As₂LiMgY (space group #156) was studied in HSE06, where its low-frequency dielectric constant equals 17.8.
Ir₂Li₃ (space group #166) was studied in r2SCAN, where its r2SCAN square-wire resistivity ρ (w = 8 nm, T = 300 K) equals 10.9 μΩ-cm.